crystal & symmetry & functional & remark & magnetic moment [μB per atom] \\
\hline
SrEuAuAs & F-43m & PBE & - & 1.75 \\
Cs5FeO4 & I-4 & PBE & - & 0.00 \\
cubic KSF & - & PBE & - & 0.00 \\
dithorium oxide phosphate & Cmce & r2SCAN+rVV10 & - & 0.00 \\
CoPtF6 & R-3 & r2SCAN+U & - & 0.38 \\
Sr2YBiO6 & P21/c & PBE & - & 0.00 \\
SmAu2Ge2 & I4/mmm & r2SCAN & 4f moments left out & 0.00 \\
nickel(II) selenate & Cmcm & PBE+U & - & 0.00 \\
TbAsS & Pnma & PBE & 4f moments left out & 0.00 \\
Cs2Cd7Te8 & P1 & r2SCAN+rVV10 & - & 0.00 \\
zinc thioindate & I-42d & PBE & - & 0.00 \\
Ce2Pt8Zn9 & R-3m & PBE & - & 0.00 \\
TiNi6Al & P-6m2 & r2SCAN & - & 0.00 \\
CsBa2SnS4Cl & I4/mcm & r2SCAN+rVV10 & - & 0.00 \\
LiMnF3 & Pnna & PBE & - & 0.00 \\
UCuGa & P6_3mc & r2SCAN & - & 0.00 \\